r2SCAN gives MgNiRhIn (F-43m) a net moment of 0.07 μB/atom.
r2SCAN+U predicts that RaSr3Co4O12 (P1) has a net moment of 0.00 μB/atom.
r2SCAN predicts that Mn2FeB2 (Cmmm) has a net moment of 1.34 μB/atom.
r2SCAN+U predicts that AcUZrO6 (P-31c) has a net moment of 0.11 μB/atom.
r2SCAN predicts that CoSbSe (P2/m) has a net moment of 0.07 μB/atom.
r2SCAN+U gives AgMn2PaO6 (R3) a net moment of 0.80 μB/atom.
r2SCAN predicts that Ba3Cu3Sc3InO12 (I222) has a net moment of 0.14 μB/atom.
r2SCAN predicts that Y7Hf (Fm-3m) has a net moment of 0.00 μB/atom.
r2SCAN gives ZrTiCu2 (P4/mmm) a net moment of 0.42 μB/atom.
r2SCAN predicts that Ti3Bi2 (R-3m) has a net moment of 0.00 μB/atom.
r2SCAN gives Sc3Hf2 (C2/c) a net moment of 0.11 μB/atom.
r2SCAN gives double perovskite Sr2EuRuO6 a net moment of 0.00 μB/atom.
r2SCAN gives CoBe5 (F-43m) a net moment of 0.02 μB/atom.
r2SCAN+U predicts that Zn2CoTa2O8 (C2/c) has a net moment of 0.23 μB/atom.
r2SCAN+U+rVV10 gives Cs2VBr4Cl2 (Fmmm) a net moment of 0.11 μB/atom.
r2SCAN predicts that Mn2WSe4 (P1) has a net moment of 0.00 μB/atom.
r2SCAN+rVV10 gives MnNb2Se6 (C2/m) a net moment of 0.00 μB/atom.
r2SCAN+U predicts that SrV2(PO4)2·2H2O (C2/m) has a net moment of 0.00 μB/atom.
r2SCAN+U gives Co2PaReO8 (Cmmm) a net moment of 0.00 μB/atom.
r2SCAN predicts that Sc6GaP2 (Immm) has a net moment of 0.00 μB/atom.
r2SCAN gives LaScGa (Cmcm) a net moment of 0.40 μB/atom.
r2SCAN+U predicts that LiTi3O6 (Cm) has a net moment of 0.00 μB/atom.
r2SCAN+rVV10 predicts that Sr3InN (Pm-3m) has a net moment of 0.00 μB/atom.
r2SCAN gives Ti2ZnIn (P4/mmm) a net moment of 0.00 μB/atom.
r2SCAN+rVV10 predicts that Rb2Ag2NpSe4 (C2/m) has a net moment of 0.00 μB/atom.
r2SCAN predicts that RhPd4Cu5 (P4/mmm) has a net moment of 0.15 μB/atom.
r2SCAN+U gives Mg3MnO4 (Pmmm) a net moment of 0.00 μB/atom.
r2SCAN predicts that CoP4 (P21/c) has a net moment of 0.00 μB/atom.
r2SCAN predicts that La3Rh4Ge4 (I-43m) has a net moment of 0.09 μB/atom.
r2SCAN+rVV10 predicts that NpH3F9 (Cc) has a net moment of 0.08 μB/atom.
r2SCAN+U gives SrFe2F6 (C2/m) a net moment of 0.89 μB/atom.
r2SCAN predicts that MgMnNiRh (F-43m) has a net moment of 1.14 μB/atom.